Computed values

At the r2SCAN meta-GGA level, the (1 7 0) face of niobium tungsten boride NbWB (space group #63) shows a surface formation energy of 3.62 J m-2. At the r2SCAN for the defects, against the other code's G0W0 band edges level, the strontium titanium oxide SrTiO3 (space group #160) shows a p-type Fermi-level pinning energy relative to the G₀W₀ valence band maximum of 1.22 eV.